{"formula": "Hf3SnS8", "case": "2D form", "xc": "PBE", "conduction band minimum below the vacuum level [eV]": 6.54}
{"formula": "C", "case": "2D form, uniaxial strain of +4% in the sheet plane, transverse to the shortest primitive vector", "xc": "PBEsol", "lowest zone-center optical phonon frequency (negative if imaginary) [cm^-1]": 874.8}